Simulation summary

Calculations on MoRe2Os5C2 [P-6m2] (compare: mixture) with DFT (LDA) yield a volume in LDA of 12.23 Å³ per atom and a formation energy in LDA of -0.055 eV per atom. Calculations on Sr8V8O23 [I4/mmm] with DFT-r2SCAN yield a bulk modulus of 172 GPa.